Q: What does rev-vdW-DF2 give for the band of the Si-O stretch of OH bonded to Si (the higher in wavenumber of 2 such; 2 modes per cell) at the reacting site after the step O-H* + SiMe3(NMe2) → O-SiMe2(NMe2)* + CH4 on amorphous SiO<sub>2</sub> surface with 4.1 OH groups per nm² (1.5 nm² cell) (remark: one small patch, and a learned potential made the glass; the product may have lower forms)?
A: The mean length of the stretching bonds is 1.618 Å.